Computed values

At the DFT (PBEsol) level, an Al dopant on a Ni site in ZrNiSi$_2$ (space group #63) (1/8 substitution) (remark: doubtful: it relaxed to a cell whose proportions differ from the given one's by over 8%) shows a substitutional energy of 3.25 eV. According to r2SCAN meta-GGA, a Cs dopant on a Ba site in BaFeNiP$_2$ (space group #44) (1/6 substitution) has a substitutional energy of 1.94 eV. According to HSE06 hybrid DFT, Hg substituting for Cd (site 1 of 2) in MgCdTe2 (space group P1) (1 in 8) (remark: doubtful: it includes the strain energy of another functional's geometry) has a substitutional energy of 0.67 eV. According to SOGGA, a C dopant on an O site in Mg$_2$GeO$_4$ (space group #227) (1/32 substitution) (remark: doubtful: it includes the strain energy of another functional's geometry) has a substitutional energy of 8.19 eV. According to r²SCAN-L, a Hg dopant on a Zn site (next to 2 Se and 2 Te) in Zn$_4$SSe$_2$Te (space group #38) (1/16 substitution) (remark: doubtful: it includes the strain energy of another functional's geometry) has a substitutional energy of 1.57 eV. According to HSE06 hybrid DFT, an In dopant on a Ge site (site 1 of 5) in Sn$_2$Ge$_6$Se$_7$Te (space group #8) (1/12 substitution) (remark: doubtful: it includes the strain energy of another functional's geometry) has a substitutional energy of -0.15 eV. According to HSE06 hybrid DFT, a Bi dopant on a Sb site in Cs$_2$SnSb$_2$ (space group #15) (1/12 substitution) has a substitutional energy of 0.20 eV. According to DFT-LDA, Al substituting for Sn (site 1 of 2) in MgPbSnS3 (space group P3m1) (1 in 8) has a substitutional energy of -0.46 eV. According to DFT (PBEsol), La substituting for K in KNbO3 (space group Pm) (1 in 6) (remark: doubtful) has a substitutional energy of -3.45 eV. According to DFT-LDA, Sb substituting for Li in LiNbO2 (space group P63/mmc) (1 in 8) (remark: doubtful: it includes the strain energy of another functional's geometry) has a substitutional energy of 8.28 eV. At the HSE06 hybrid DFT level, Fe substituting for Ni in NiSi (space group Pmmn) (1 in 16) shows a substitutional energy of 1.24 eV. According to vdW-DF-cx, a W dopant on a Ta site in SrTa$_3$O$_6$ (space group #160) (1/15 substitution) (remark: doubtful: it includes the strain energy of another functional's geometry) has a substitutional energy of 2.13 eV.